Computed values

With DFT (LDA), we obtain for orthorhombic Cd$_{2}$Cu$_{4}$Se$_{4}$SnTe$_{4}$Ti in Amm2, #38 (remark: doubtful: it includes the strain energy of another functional's geometry) an energy relative to the composition-weighted average of Cu$_{2}$CdSnSe$_{2}$Te$_{2}$ and Cu$_{2}$CdTiSe$_{2}$Te$_{2}$ in their Fmm2 forms of 1.554 meV atom⁻¹.